Ca2MgZnN [P4/mmm, no. 123]
functional: r2SCAN meta-GGA
CIE L*: 58
a* (CIELAB colour): 7
b* coordinate in CIELAB colour space: -7
C* (CIELAB color): 10

Sc2AsSe [P63/mmc, no. 194]
functional: r2SCAN meta-GGA
Vzz(Sc): -0.52 ×10²¹ V/m²
(Vxx − Vyy)/Vzz at the Sc site: 0.00
modulus of the scandium nuclear quadrupole coupling e²Qq/h: 2.78 MHz
highest zero-field quadrupole resonance frequency of the Sc nuclei: 0.595 MHz
Vzz(As): 1.58 ×10²¹ V/m²
(Vxx − Vyy)/Vzz at the As site: 0.00